Crystal	Space group	Case	Functional	Remark	Result
MoN2V	No. 164	(10-10) surface plane, 7.2 Å film	DFT-r2SCAN	-	density of states within about 0.2 eV of the Fermi level 0.632 states/eV per atom
ordered PbS0.4Se0.6	No. 139	-	DFT-PBEsol	-	lattice constant a 4.263 Å; lattice constant c 30.10 Å; density 8.115 g/cm³; mean distance to the nearest neighbour 2.967 Å; shortest distance between two atoms 2.922 Å
HfZrS3Te	-	sheet	DFT-PBEsol	doubtful	electron affinity 4.98 eV
CdHg2Te3	No. 44	(010) surface plane, 20.8 Å film	PET-OMat-S+D3(BJ) (machine-learned potential)	-	surface energy 0.27 J/m²
Al4CuPt3	No. 146	-	revPBE	doubtful: the average over energy may be far from the value at the Fermi level itself, and can even change the other way	density of states within about 0.4 eV of the Fermi level 0.215 states/eV per atom
Al2Ga3InN6	No. 157	-	DFT-PBEsol	-	hole mass (harmonic mean over directions) 0.497 m_e; shear modulus (Hill average) 99.73 GPa; Young's modulus (Hill average) 253.2 GPa; elastic constant C11 328.6 GPa; elastic constant C12 125.5 GPa; elastic constant C13 97.36 GPa
ordered SnPtS1.5Se2.5	-	freestanding sheet	DFT-PBE	-	lattice constant a 3.750 Å; lattice constant b 12.89 Å; mean distance to the nearest neighbour 2.515 Å; height between the outermost atoms 3.300 Å; mean distance from Sn to its 6 nearest neighbours 2.679 Å
CaCd3Si	No. 129	-	DFT-PBEsol	-	volume 22.4 Å³ per atom
ordered ScHf2.5Zr0.5N	No. 38	-	DFT-PBE	-	formation energy -0.79 eV per atom
Fe3Sn	No. 225	neutral iron vacancy (next to 4 Fe and 4 Sn), 32-atom cell	DFT-PBEsol	-	mean outward shift of the defect site's first shell of neighbours -0.083 Å; largest shift of a host atom 0.210 Å
ordered Hf0.5Ti0.5N	No. 164	-	DFT-PBEsol	-	density of states within about 0.4 eV of the Fermi level 0.418 states/eV per atom
HfN	I4/mmm	under +0.75% of biaxial strain in the (001) plane	DFT-PBEsol	-	density of states within about 0.4 eV of the Fermi level 0.305 states/eV per atom
BiNa6O8Sb	No. 3	-	MACE-MPA-0 (machine-learned potential)	-	elastic Debye temperature 405.0 K
InAlN2	P3m1	neutral N vacancy (next to 3 Al and 1 In), under +1.5% of biaxial strain in the (0001) plane (on the ordered crystal's own axes), 36-atom cell	DFT-PBE	-	mean outward shift of the defect site's first shell of neighbours 0.117 Å; largest shift of a host atom 0.362 Å
Ba2SrSi6	P-1	K substituting for Ba, 1 in 8	DFT-PBEsol	-	density of states within about 0.4 eV of the Fermi level 0.320 states/eV per atom
1T-SSeTi	-	freestanding sheet, 2 layers	rVV10	-	mean distance to the nearest neighbour 2.486 Å; height between the outermost atoms 8.957 Å; mean spacing of the layers 5.975 Å